Simulation summary

N-site H in δ′-NNb (P63/mmc) (1-in-18 replacement) was studied in HSE06, where its density of states within about 0.4 eV of the Fermi energy equals 0.199 states/eV per atom. PtNiAuGa (P4mm) was studied in LDA, where its density of states within about 0.4 eV of the Fermi energy equals 0.392 states/eV per atom. Ga substituting for In in YScInAl (P4mm) (1 in 8) was studied in r2SCAN+SOC, where its density of states within about 0.4 eV of the Fermi energy equals 0.555 states/eV per atom. Zr-site Hf in As2NbSi2Zr (P4mm) (1-in-4 replacement) was studied in HSE06, where its density of states within about 0.4 eV of the Fermi energy equals 0.218 states/eV per atom. Within r2SCAN, La8CoPd3 (R-3m) is found to have a density of states within about 0.4 eV of the Fermi energy of 1.025 states/eV per atom. Au3BiInSb (P21/m) was studied in HSE03, where its density of states within about 0.4 eV of the Fermi energy equals 0.380 states/eV per atom. AlCo6Si (P4/mmm) was studied in HSE06 (remark: doubtful: the cells may be in different spin or electronic states, so their differences needn't come from the stated change), where its density of states within about 0.4 eV of the Fermi energy equals 0.331 states/eV per atom, its electron spin polarization in an energy window around EF equals -25.31 % and its largest local magnetic moment (spin contribution) equals 2.191 Bohr magnetons. Within HSE06+D3(BJ), Ta-site Ca (13-fold site) in SeTa2 (P4/nmm) (1-in-16 replacement) is found to have a density of states within about 0.4 eV of the Fermi energy of 0.308 states/eV per atom. Within LDA, a neutral Sn vacancy defect in Ag2CoSe8Sn3 (R-3m) (simulation box of 28 atoms) is found to have a density of states within about 0.4 eV of the Fermi energy of 0.485 states/eV per atom, a total spin moment ms of the cell of 0.000 Bohr magnetons and a largest local magnetic moment (spin contribution) of 0.000 Bohr magnetons. Within LDA, BiIn9Sn2 (P4/mmm) is found to have a density of states within about 0.4 eV of the Fermi energy of 0.508 states/eV per atom. AuBaIn3 (Fmm2) was studied in vdW-DF2, where its density of states within about 0.4 eV of the Fermi energy equals 0.440 states/eV per atom. Ba-site Ca in BaSi2 (P6/mmm) (1-in-12 replacement) was studied in HSE12, where its density of states within about 0.4 eV of the Fermi energy equals 0.419 states/eV per atom.